a free-standing (110) film of 4 cation layers cut from tetragonal (P42/nmc) Hf0.5Zr0.5O2, indexed on a 3.6 × 3.6 × 5.2 Å cell, Hf and Zr in alternate planes, in-plane lattice relaxed, with areas as cut, bare, held to its symmetry
functional: LDA on r2SCAN+rVV10 geometries
remark: not checked against measurements; keeps its phase only while its symmetry is held
surface energy (mean of both faces): 2.22 J/m^2
energy measured from that of the bulk P21/c monoclinic structure: 993.9 meV per cation
abs(E_vac(top face) − E_vac(bottom face)): 0.00 eV

m-ZrO₂ (100) slab in vacuum (P21/c, 6 cation layers), added O coverage of 2 per 28 Å² on each face, bound as peroxide
functional: PBEsol on r2SCAN+rVV10 geometries
remark: not checked against measurements
surface energy (mean of both faces, relative to the crystal and free O2 at 0 K): 1.80 J/m^2
energy measured from the monoclinic (P21/c) bulk and a reservoir of free O₂ at 0 K: 517.4 meV per cation
chemisorption energy per O from O₂ as a peroxo species on the bare film (negative when favoured): 0.172 eV
abs(E_vac(top face) − E_vac(bottom face)): 0.00 eV

a free-standing (110) film of 8 cation layers cut from monoclinic (P21/c) HfO2, with 1 H2O taken up on each face per 38 Å² cell
functional: one-shot HSE06 on r2SCAN+rVV10 orbitals and geometries
remark: the same calculation in r2SCAN+rVV10 missed its lab check
surface energy (mean of both faces, relative to the crystal and free H2O at 0 K): 0.74 J/m^2
mean H₂O uptake energy per molecule, relative to the adsorbate-free film (negative if downhill): -1.832 eV